Task: estimate the PBEsol result for YGa$_2$ (space group #191).
Answer: shear modulus G 60 GPa and elastic modulus 144 GPa

Q: What does DD-RSH-CAM with spin-orbit coupling give for AgZnGaTe$_3$ (space group #122)?
A: The calculated bandgap is 1.40 eV.

Task: estimate the r²SCAN+rVV10 result for a neutral Zr vacancy in Ga2ZrCl6 (space group P21/c) (Zr-rich).
Answer: formation energy 3.85 eV

Q: What does r²SCAN+rVV10 give for Cu$_2$ZnSiTeSe$_3$ (space group #1)?
A: The bulk modulus B$_0$ is 70 GPa.

Q: What does the study of a defect in DD-RSH-CAM (with r²SCAN+rVV10's lattice and size correction) give for a rubidium dopant on a dysprosium site (Rb$_\text{Dy}$) in CsDy$_5$S$_8$ (space group #12) (remark: 4f levels left out)?
A: The DD-RSH-CAM acceptor ionisation energy of the defect, measured from the valence band edge is 1.58 eV and the depth of the deepest CTL from the closest band edge (DD-RSH-CAM functional) is 1.58 eV.

Q: What does r2SCAN give for La$_4$Ni$_2$Ru (101) (space group #122) (non-spin-polarized)?
A: The surface energy σ is 0.72 J/m2.

Q: What does r2SCAN give for Er2Ti2O7 (space group Fd-3m)?
A: The V/N is 11.5 Å^3/atom.

Task: estimate the r2SCAN result for interstitial N in HfGe (space group Pnma).
Answer: binding energy of an extra nitrogen atom to the host lattice -0.29 eV, relaxation volume Ω$_{rel}$ of an interstitial nitrogen atom 9.7 Å³ and change in total cell magnetisation on addition of one nitrogen atom 0.00 μ_B

Task: estimate the r²SCAN+rVV10 result for ordered Hg$_{0.2}$Zn$_{0.8}$S (space group #160) (remark: or more).
Answer: largest principal effective mass of holes 50 m_e

Q: What does r2SCAN give for a hydrogen interstitial (H$_\text{i}$) in Sc$_6$N$_5$ (space group #12)?
A: The binding energy of an extra hydrogen atom to the host lattice is 1.00 eV, the relaxation volume Ω$_{rel}$ of an interstitial hydrogen atom is -0.4 Å³ and the change in total cell magnetisation on addition of one hydrogen atom is 0.00 μ_B.

Q: What does rev-vdW-DF2 give for hexagonal Sb$_2$Te (01$\bar{1}$2) (space group #164)?
A: The surface energy σ is 0.45 J/m2.

Q: What does r²SCAN+rVV10 give for Ba3(AsO4)2 (space group R-3m)?
A: The hole polaron level above the VBM is 2.69 eV and the hole self-trapping energy is 0.961 eV.

Task: estimate the r2SCAN result for a dilute Ag solute in Hf6N5 (space group C2/m).
Answer: solution energy of Ag 2.91 eV, solution energy of Ag at the solubility limit 2.91 eV and Ag-induced volume change per dopant atom 2.8 Å³

Q: What does r²SCAN+rVV10 give for silicon monoselenide (SiSe) (space group #12)?
A: The density is 3.39 g/cm^3, the formation energy ΔE$_{cp}$ relative to the most competing phases is 99 meV/atom, the energy of cohesion is 4.04 eV per atom and the DOS at the Fermi level is 0.03 per eV per atom.

Q: What does r2SCAN give for CaY$_3$ (10$\bar{1}$0) (space group #194) (slab: large)?
A: The r²SCAN ΔE$_{ads}$(H) is -1.10 eV.

Q: What does a learned potential, on slabs that it relaxed and DFT didn't give for MgOsO4 (space group Cmmm)?
A: The ⟨γ⟩_Wulff (MLIP-relaxed slabs, not DFT-relaxed) is 1.146 J/m2, the Wulff area fraction of the main facet family from slabs relaxed with a machine-learning potential but not with DFT is 37 %, the equilibrium crystal shape (ECS) flatness (slabs relaxed by ML potential, not DFT) is 1.05, the equilibrium crystal shape (ECS) elongation from MLFF-relaxed slabs without DFT relaxation is 1.22 and the ECS sphericity from MLFF-relaxed slabs without DFT relaxation is 0.93.